crystal & symmetry & case & functional & remark & result & experiment \\
\hline
CdRaSb2Sr & No. 36 & bismuth at the antimony position (BiSb) (8-fold site), 1/12 substitution & r²SCAN+D4 & - & calculated widest gap in the density of states around EF 0.781 eV; calculated gap between the highest occupied and lowest unoccupied levels 0.781 eV & - \\
CaInNSr & No. 63 & (001)-oriented surface, 9.9 Å thick film & BEEF-vdW & doubtful: it includes the strain energy of another functional's geometry & surface energy 0.56 J m⁻² & - \\
chalcopyrite silver thiogallate & No. 122 & - & HSE06@PBE & - & calculated VBM–CBM gap 2.21 eV & band gap 2.56 eV \\
cadmium polonide (CdPo) & No. 216 & (110)-oriented surface, 9.5 Å thick film & r²SCAN & - & calculated smallest direct gap 1.090 eV & - \\
AuGaS2 & No. 166 & oxygen at the sulfur position (OS), 1/14 substitution & HSEsol & - & calculated widest gap in the density of states around EF 1.452 eV; calculated gap between the highest occupied and lowest unoccupied levels 1.452 eV & - \\
Cd4Se2Te3Zn & No. 160 & (11-20)-oriented surface, 6.6 Å thick film & optPBE-vdW & doubtful: it includes the strain energy of another functional's geometry & surface energy 0.35 J m⁻² & - \\
AtBa2FO & No. 12 & - & r²SCAN0 & - & calculated widest gap in the density of states around EF 4.962 eV; calculated gap between the highest occupied and lowest unoccupied levels 4.962 eV & - \\
FeMnSi & No. 156 & neutral silicon-on-iron antisite defect (SiFe) (next to 2 Mn and 6 Si), calculated in a cell of 36 atoms & MS1 & not the ground state & calculated gap between the highest occupied and lowest unoccupied levels 0.000 eV & - \\